Task: estimate the HSE result for interstitial H in BaGeSi3O9 (P-6c2).
Answer: (1+/1-) thermodynamic transition level above the valence band edge 4.36 eV and (1+/1-) thermodynamic transition level below the conduction band edge 1.64 eV

Task: estimate the r2SCAN with HSE06 band edges result for antisite Sb on the Na sublattice (Sb_Na) in alpha-NaSbS2 (remark: further charges may be stable).
Answer: (2+/1+) thermodynamic transition level above the valence band edge 1.48 eV, (2+/1+) thermodynamic transition level below the conduction band edge 0.10 eV, (1+/0) thermodynamic transition level above the valence band edge 1.55 eV and (1+/0) thermodynamic transition level below the conduction band edge 0.02 eV

Task: estimate the PBE0 result for a pair made of antisite N on the B sublattice and antisite N on the B sublattice (N_B–N_B) in hexagonal BN.
Answer: (2+/1+) thermodynamic transition level above the valence band edge 1.27 eV and (1+/0) thermodynamic transition level above the valence band edge 2.16 eV

Task: estimate the DD-RSH-CAM result for a S monovacancy (V_S) in Ag2ZnSiS4 (Pc, monoclinic) (2a (0.82, 0.34, 0.72)) (remark: further charges may be stable).
Answer: (2+/0) thermodynamic transition level above the valence band edge 1.25 eV and (2+/0) thermodynamic transition level below the conduction band edge 2.29 eV

Task: estimate the HSE result for a S monovacancy (V_S) in Lu5GaS9 (P-1, triclinic) (Wyckoff site 2i, x = 0.09, y = 0.98, z = 0.81) (remark: further charges may be stable).
Answer: (2+/1+) thermodynamic transition level above the valence band edge 1.84 eV, (2+/1+) thermodynamic transition level below the conduction band edge 0.92 eV, (1+/0) thermodynamic transition level above the valence band edge 2.46 eV and (1+/0) thermodynamic transition level below the conduction band edge 0.29 eV

Q: What does HSE give for interstitial O (O_i) in cubic Zn2Ti3O8?
A: The (0/2-) thermodynamic transition level above the valence band edge is 3.04 eV and the (0/2-) thermodynamic transition level below the conduction band edge is 1.37 eV.

Task: estimate the r2SCAN with HSE06 band edges result for interstitial Zn in ZnRhF5 (C2/c) (remark: further charges may be stable).
Answer: (2+/1+) thermodynamic transition level above the valence band edge 1.90 eV and (2+/1+) thermodynamic transition level below the conduction band edge 1.33 eV

Q: What does r2SCAN with HSE06 band edges give for H in an interstitial position (H_i) in half-Heusler TaRuSb?
A: The (1+/0) thermodynamic transition level above the valence band edge is 1.29 eV and the (1+/0) thermodynamic transition level below the conduction band edge is 0.01 eV.